Simulation summary

hydroxylated monoclinic HfO2(-111) with terminal and bridging OH densities of 2.3 and 2.3 nm⁻² respectively, gain peak (mostly the umbrella of CH3 bonded to Si) in the infrared difference spectrum (after less before, reacting groups only, field normal to the surface, 20 cm-1 line width) of the step O-H* + SiMe3Cl → O-SiMe3* + HCl, 1.3 nm² supercell by r2SCAN+rVV10 (remark: such values missed their lab check in r2SCAN+rVV10; the product may have lower forms) -> ω_harm 1268 1/cm
disilicon dinitride oxide (Cmc21), Zn_Si, charge -1, spin 1/2, about C1 symmetry, nucleus: O with 2 Si at 1.62 to 1.63 Å, 2.66 Å from the atom with the most spin by DD-PBE0 on HSE06 geometries -> isotropic ¹⁷O hyperfine constant A_iso -11.1 MHz, anisotropic ¹⁷O hyperfine coupling constant b (A∥ = a + 2b) -3.28 MHz, ¹⁷O CQ -5.30 MHz, spin density integrated over the atom's Voronoi cell 0.017 electrons
ferroelectric o-phase (Pca21) Hf0.5Zr0.5O2 (111) layer between two grounded Ru (0001) contacts, 6 cation planes thick, ordered alloy, hcp Ru strained to fit the film, abrupt single-domain model, polarization counted from cubic fluorite, with Ta in place of all the outermost cations and 1/2 O added for each outermost cation at its top interface, polarized toward the top interface by PBEsol with a finer k-mesh on r2SCAN+rVV10 geometries (remark: the same calculation in HSE06 missed its lab check; the film became distorted at an interface) -> conduction-band offset from the electrode Fermi level (P away from the interface) 1.47 eV, electron barrier height for polarization directed toward the interface 1.12 eV, hole barrier height for polarization directed away from the interface 2.54 eV, p-type Schottky barrier with polarisation pointing towards the interface 2.88 eV
low-density amorphous InGaZnO4 (4.75 g/cm³), O atom (bonded to 1 In and 2 Ga; 2.65 Å from the defect) at an O vacancy holding one H (charge +1; as H on metal; the missing O was bonded to 2 Ga and 1 Zn; nearest metals Ga at 1.7 Å, Ga at 1.9 Å, Zn at 2.3 Å, Ga at 3.6 Å and In at 3.8 Å) by DFT-r2SCAN (remark: such values missed their lab check; a learned potential made the glass) -> C_Q(¹⁷O) 4.90 MHz, quadrupolar asymmetry 0.77
a-InGaO (In:Ga = 3:1), In atom (bonded to 6 O at 2.10 to 2.31 Å), quenched structure 1, no defects by r2SCAN with semicore states (remark: such values missed their lab check, which had only other elements; a learned potential made the glass) -> ¹¹⁵In quadrupole coupling C_Q (eQV_zz/h) -183 MHz
sphalerite-structure AlN:Cr (4.17 at.% of cations), fully relaxed, single Al46Cr2N48 SQS by r2SCAN+rVV10 -> volume per cation 20.91 Å3, M_tot per cell (spin only, FM start) 6 μ_B
4H-SiC (P63mc), B on Si's site next to O on C's site, 4H polytype, charge 0, spin 1/2, on the hexagonal site of C and the quasi-cubic site of Si, about Cs symmetry, nucleus: Si with 4 C at 1.88 to 1.90 Å, 3.06 Å from the atom with the most spin, mean of 2 alike by r2SCAN on HSE06 geometries -> spin density integrated over the atom's Voronoi cell 0.022 electrons
gaseous ZrI4, 10 Pa in 100 Pa of N2 by ωB97M(2)//PBE0-D3(BJ) (remark: not checked against measurements) -> log₁₀ of the equilibrium monomer fraction on a formula-unit basis at 100 °C 0.0, log₁₀ of the equilibrium monomer fraction on a formula-unit basis at 200 °C 0.0, log₁₀ of the equilibrium monomer fraction on a formula-unit basis at 300 °C 0.0, log₁₀ of the equilibrium monomer fraction on a formula-unit basis at 400 °C 0.0
the reaction CH3C(CH)OH* + O* → CH3C(C)OH* + OH* on Ru(0001) by rev-vdW-DF2 -> C-H separation at the saddle point for the dissociating bond 1.47 Å, H–O distance in the transition state, forming bond 1.31 Å, magnitude of the TS imaginary frequency with the slab atoms held fixed 1491 1/cm, net Bader charge on the adsorbate in the activated complex -0.94 e, ΔZPE‡ (forward) -0.13 eV
HCl on clean β-Ga2O3(010), non-dissociative adsorption, θ = 0.73 nm⁻² by r2SCAN+rVV10 (remark: the surface is metastable, as it has a lower form; at best metastable, as a reacted form is lower in r2SCAN+rVV10) -> surface deformation energy 0.06 eV, E_def(adsorbate) 0.00 eV, E_int between the deformed adsorbate and surface -0.45 eV, nonlocal correlation contribution to the adsorption energy (dispersion) -0.14 eV, ZPE change on adsorption 0.05 eV, highest adsorbate harmonic frequency 2915 1/cm
O vacancy in amorphous In–Ga–Zn–O with a cation ratio In:Ga:Zn of 1:4:1, 174-atom supercell, sample 1 by HSE06 + transition-state theory with r2SCAN prefactors (remark: a learned potential made the glass; not checked against measurements; corrected for the glass's own relaxation; a lower path may be missing) -> Ea of defect diffusion in charge state +2, 100–400 °C 2.24 eV, lg(D0 / cm² s⁻¹), charge state +2, Arrhenius fit over 100–400 °C -3.0
In4AsP3 (P-43m), B_i, ordered alloy by DFT-HSE06 -> dNN(B–P) at q = +3 1.93 Å, dNN(B–P) at q = +1 1.73 Å
In-Ga-Zn oxide (amorphous, 3:1:2 metal atomic ratio), O atom (bonded to 2 In and 1 Ga; to 3 In and 1 Ga without the defect; 1.92 Å from the defect) at an O vacancy (charge +2; the missing O was bonded to 2 In, 1 Ga and 1 Zn; nearest metals In at 2.1 Å, In at 2.3 Å, Ga at 2.4 Å, Zn at 2.9 Å and Ga at 3.3 Å) by LAK on r2SCAN geometries (remark: such values missed their lab check; a learned potential made the glass; includes a lasting rearrangement of the glass) -> C_Q(¹⁷O) 3.76 MHz
dissociation of adsorbed C2H2 into 2 adsorbed CH on Rh(111) at an O precoverage of 11.9 nm⁻², 1.01 nm² surface supercell by RPBE//rev-vdW-DF2 (remark: not checked against measurements; the layer rearranges into a higher form than its reference, and a lower one may exist) -> reaction energy at infinite separation of the adsorbed species -0.13 eV
CF4* → CF3* + F* on Mo(110) by rev-vdW-DF2 (remark: this method missed its lab check) -> activation barrier relative to the adsorbed reactant 1.06 eV, ETS − E(gas-phase reactant) 0.92 eV
2,2,6,6-tetramethyl-3,5-heptanedione (enol) adsorbed on bare W(110), non-dissociative adsorption, θ = 0.67 nm⁻² by r2SCAN+rVV10 -> surface deformation energy 0.42 eV, E_def(adsorbate) 3.66 eV, E_int between the deformed adsorbate and surface -7.22 eV, nonlocal correlation contribution to the adsorption energy (dispersion) -1.22 eV
isolated ZnO(11-20) slab of 3 cation planes built from the P6_3mc wurtzite phase, without adsorbed species by r2SCAN on r2SCAN+rVV10 geometries (remark: not checked against measurements) -> surface energy γ (mean of both faces) 1.21 J/m², energy relative to bulk wurtzite (P63mc) 731.4 meV per cation, magnitude of the vacuum potential step across the slab 0.00 eV
freestanding 2H-WSe2 (monolayer, 4% biaxial tensile strain) with one Se interstitial inside the sheet by r2SCAN+rVV10 (remark: the same atoms are lower as another defect; not checked against measurements) -> E_f(q = 0), referenced to bulk Se 3.96 eV, defect formation energy in the neutral charge state, W-rich limit 4.71 eV, defect formation energy in the neutral charge state, Se-rich limit 3.96 eV
elementary step AlH2Cl* + * → AlH2* + Cl* on Al3Ta(110) with Al termination by rev-vdW-DF2 -> Al-Cl separation at the saddle point for the dissociating bond 3.29 Å, magnitude of the TS imaginary frequency with the slab atoms held fixed 55 1/cm, net Bader charge on the adsorbate in the activated complex -1.14 e, ΔZPE‡ (forward) -0.05 eV
initially clean Si(100)-p(2×2) with buckled dimers after adsorption of 6.8 HBr molecules per nm², reaction HBr(g) → HBr(surface, split or whole), surface unit cell of 1.18 nm² by RPBE//r2SCAN+rVV10 (remark: r2SCAN+rVV10 missed its lab check on metals; a rebuilt layer, which a real surface needn't reach) -> mean energy of reaction for building up this coverage from zero -1.30 eV, interval-averaged reaction energy (coverage from 5.1/nm² to the current coverage) -0.18 eV
model structure 2 for the SiO2-on-Si(110) system, mean line of the regular Si atoms inside the Si in a stack by r2SCAN ΔSCF on HSE06 geometries (remark: one small model of the interface) -> Si 2p XPS peak position in binding energy (Si VBM at zero, calibrated to one measured peak) 99.27 eV
single Ta adatom on a clean TiN(111) slab terminated by Ti by transition-state theory on r2SCAN+rVV10 with rev-vdW-DF2's prefactor (remark: this method missed its lab check on barriers; the program warned about an electronic state; the slab's magnetism may be an artefact) -> surface-diffusion hop rate per path, lowest-barrier direction, 25 °C 7.4e+07 s⁻¹, surface-diffusion hop rate per path, lowest-barrier direction, 100 °C 5.6e+08 s⁻¹, surface-diffusion hop rate per path, lowest-barrier direction, 250 °C 5.6e+09 s⁻¹, surface-diffusion hop rate per path, lowest-barrier direction, 400 °C 2e+10 s⁻¹
C2H4 adsorbed on the hydroxylated anatase TiO2 (001) surface (4.7 terminal OH nm⁻²), non-dissociative adsorption, θ = 0.78 nm⁻² by r2SCAN+rVV10 (remark: the real surface's reconstruction is left out) -> closest-contact distance between adsorbate C and surface H atoms not bonded to each other 2.19 Å, largest C-C bond length change, adsorbed minus free molecule 0.005 Å, largest change in d(C–H) from the free to the adsorbed molecule 0.002 Å
low-cristobalite SiO2(101) carrying 4.9 single silanol (≡Si–OH) sites per nm², etch step (*O)2TiF2 + HF(g) → (*O)TiF3 + *OH (HF breaking the Ti-O back bond; once the site has reacted with 1 HF; Ti in place of the reacting Si atom; the site also has a dative bond to *OH), 1.63 nm² supercell by transition-state theory on HSE06-D3(BJ)//r2SCAN+rVV10 with a ωB97M-V cluster correction (remark: r2SCAN+rVV10 missed its lab check on barriers) -> base-10 logarithm of the reaction rate in s⁻¹ per unoccupied site, starting from the gaseous reactant at 1 Torr and 250 °C 2.8, base-10 logarithm of the reaction rate in s⁻¹ per unoccupied site, starting from the gaseous reactant at 1 Torr and 600 °C 2.7, log10 of the elementary-step rate constant in s⁻¹ from the adsorbed state at T = 25 °C 3.0, log10 of the elementary-step rate constant in s⁻¹ from the adsorbed state at T = 250 °C 7.1, log10 of the elementary-step rate constant in s⁻¹ from the adsorbed state at T = 600 °C 9.3
Hf0.5Zr0.5O2 + 3.12 at.% Ca (cation basis), orthorhombic Pbca, antipolar, with 1.56% of O sites empty to balance the dopant charge, Zr16Hf15CaO63 SQS supercell, one configuration, matched to the polar phase's (001) plane at +2% biaxial strain, own lowest-energy orientation by r2SCAN+rVV10 -> effective CN of O 3.4, average bond distance of O to its bonded neighbors 2.149 Å
metal-insulator-metal stack (amorphous Al2O3, TiN(001) electrodes), Al atom (bonded to 5 O at 1.80 to 2.06 Å and 1 N at 2.06 Å; 2.1 Å into the amorphous Al2O3 from the electrode's outer plane) in a stack by r2SCAN ΔSCF (remark: atoms' shifts narrowly missed their lab check; one small model of the interface; the stack has a lower, rebuilt form; the oxide's binding energies are probably too high) -> binding energy of the aluminum 2p core level from the Fermi energy, calibrated using one experimental line 75.14 eV
TiN(111)/o-Hf0.5Zr0.5O2/TiN(111) capacitor, Ti atom (bonded to 3 N at 2.05 to 2.14 Å, 1 O at 2.19 Å and 1 Hf at 3.46 Å; in the electrode's outer plane that the polarization points away from) in a stack by PBEsol ΔSCF on r2SCAN geometries (remark: atoms' shifts narrowly missed their lab check; one small model of the interface; the stack's own moments are left out) -> binding energy of the titanium 2p3/2 core level from the Fermi energy, calibrated using one experimental line 455.10 eV, Ti 2p CLS vs. mean BE inside the electrode -0.46 eV, initial-state (IS) term of the Ti 2p core-level shift (CLS) with the mean line inside the electrode set to zero -0.38 eV, final-state effect on the titanium 2p binding energy relative to the average inside the electrode -0.08 eV
amorphous In-Ga-Zn oxide (In:Ga:Zn = 1:2:1), O atom (bonded to 1 In, 2 Ga and 1 Zn; 2.98 Å from the defect) at interstitial H (charge -1; as a hydroxyl; nearest metals Zn at 2.3 Å, Zn at 2.4 Å, Ga at 2.5 Å, In at 2.7 Å and In at 3.0 Å) by DFT-r2SCAN (remark: not checked against measurements; a learned potential made the glass; metals trap two of the electrons, and in HSE06 such forms are almost never as stable as charge +1; without the cell's charged background, about 0.2 eV higher per unit of positive charge; with the core hole its sign may differ) -> O 1s BE shift (initial state only) vs. mean O BE of the defect-free film -0.20 eV, initial-state O 1s core-level binding energy shift relative to the same atom in the defect-free structure -0.10 eV
bare C54-TiSi2(001), surface Ti atom (bonded to H and 7 Si, and to C and Ga of the adsorbate; level with the adsorbate-free surface's top heavy atom) beside reacted GaMe3 (split into C2H6Ga (on Si and Ti) and CH3 (on Si and Ti)), coverage 0.64 per nm² by PBEsol ΔSCF on r2SCAN+rVV10 geometries (remark: its lab check passed, but had no case like this; the thin slab distorts; the surface is metastable, as it has a lower form; other products may be lower) -> Ti 2p3/2 binding energy shift relative to the substrate peak 0.46 eV
gas-phase C2H4 elimination from HfF4(C2H4)⁻ yielding HfF4⁻ by ωB97M-V//ωB97X-D3(BJ) (remark: not checked against measurements) -> ΔE_diss(0 K) 1.16 eV
tantalum disilicide (P6222), 0.2 atomic percent excess silicon by r2SCAN + transition-state theory with r2SCAN vibrations (remark: this method missed its lab check on diffusion in compounds; a lower path may exist) -> Ea of Ta net-transport diffusivity (not tracer) at 300 °C, ∥ c 4.58 eV, log10 D_Ta (cm²/s) at 100 °C, ∥ c, net transport, not tracer -66.1, log10 D_Ta (cm²/s) at 300 °C, ∥ c, net transport, not tracer -44.5, log10 D_Ta (cm²/s) at 400 °C, ∥ c, net transport, not tracer -38.5, Arrhenius pre-exponential term for net Ta transport diffusivity along [001], not tracer diffusivity 7e-05 cm²/s, activation volume for net-transport (non-tracer) diffusion of Ta along the c axis -0.11 atomic volumes
gas-phase dissociation Te(iPr)F → TeF + iPr by PBE0-D3(BJ)//ωB97X-D3(BJ) (remark: not checked against measurements) -> BDE at 0 K 2.11 eV